Calculated properties

wolframite-type magnesium tungstate (P2/c, no. 13), Cu$_\text{Mg}$, 1 in 4 by r²SCAN+D3(BJ)-ATM => substitution energy 5.4 eV
Al$_3$CuZr$_3$Ge$_2$ (P-62m, no. 189), Si$_\text{Ge}$, 1 in 6 by DFT-LDA (remark: doubtful: it includes the strain energy of another functional's geometry) => substitution energy -0.2 eV